| formula | symmetry | case | functional | ¹⁷O isotropic hyperfine coupling constant [MHz] | uniaxial hyperfine constant b of the oxygen-17 nucleus (A∥ = a + 2b) [MHz] | ¹⁷O NQCC [MHz] | η_Q | ∫(ρ↑ − ρ↓) dV over the atom's Voronoi cell [electrons] | net s-electron spin within the atom's projector augmented-wave sphere [electrons] |
|---|---|---|---|---|---|---|---|---|---|
| monoclinic HfO2 | P21/c | F on O's site next to Y on Hf's site, charge +1, spin 1/2, on the O site with 3 Hf at a mean 2.08 Å, about C1 symmetry, nucleus: O with 2 Hf at 2.13 to 2.15 Å and 1 Y at 2.40 Å, with the most spin | HSE06 hybrid DFT | -47.1 | -112 | -13.4 | 0.28 | 0.748 | 0.011 |